DFT results

At the r2SCAN+rVV10 level, tetragonal potassium hexachlorostannate(IV) shows a CBM effective mass of 0.62 mₑ. At the DFT-r2SCAN level, tetragonal Ga5Sc4La in P4/mmm, tetragonal shows a La 5d contribution to N(EF) in states per eV per La atom of 0.56, a La 4f contribution to N(EF) in states per eV per La atom of 0.12, a Sc 3d contribution to N(EF) in states per eV per Sc atom of 0.55, a Ga 4s contribution to N(EF) in states per eV per Ga atom of 0.039 and a Ga 4p contribution to N(EF) in states per eV per Ga atom of 0.18. According to DFT-r2SCAN, hexagonal Zn4YBa in P6/mmm, hexagonal has an ε2^inter(3 eV) of 9.9 and an ε2^inter(5 eV) of 4.9. According to DFT-r2SCAN, hexagonal Cu2Pd3Ca in P6/mmm, hexagonal has an elastic constant C11 of 184 GPa, an elastic constant C12 of 80.7 GPa, an elastic constant C13 of 85.0 GPa, an elastic constant C33 of 227 GPa and an elastic constant C44 of 49.9 GPa.